Simulation summary

r2SCAN predicts that C on O's site with added F near the interface of amorphous SiO2 on amorphous InGaZnO4 (model 2) (d_int = 1.9 Å (in a-InGaZnO4, from interface #1)) (remark: one site in one model; includes a wider rearrangement of the stack; an unsure charge correction; its depth differs with its charge; not checked against measurements) has a binding energy (positive if bound) relative to interstitial F 7.0 Å into the amorphous InGaZnO4 (Fermi level at the VBM of amorphous InGaZnO4) of 0.98 eV, a binding energy (positive if bound) relative to interstitial F 7.0 Å into the amorphous InGaZnO4 (Fermi level at mid-gap of amorphous InGaZnO4) of 0.98 eV and a binding energy (positive if bound) relative to interstitial F 7.0 Å into the amorphous InGaZnO4 (Fermi level at the CBM of amorphous InGaZnO4) of 0.98 eV.